{"compound": "cubic AgNi4Zr", "space_group": "F-43m", "system": "carbon interstitial (C_{i})", "method": "r²SCAN", "volume that one added C atom takes up [Å³]": 13.9, "change of the cell's net moment with one C atom added [μB]": 0.00}
{"compound": "full-Heusler Fe2SiTi", "system": "carbon interstitial (C_{i})", "method": "GGA-PBEsol", "volume that one added C atom takes up [Å³]": 10.2, "change of the cell's net moment with one C atom added [μB]": 1.42}